DFT results

PBEsol gives Ga<sub>2</sub>Al<sub>4</sub>AsP<sub>5</sub> (P3m1, trigonal) an average electron effective mass of 0.33 mₑ.
r2SCAN predicts that double perovskite Ca<sub>2</sub>LaNbO<sub>6</sub> has an average electron effective mass of 1.17 mₑ.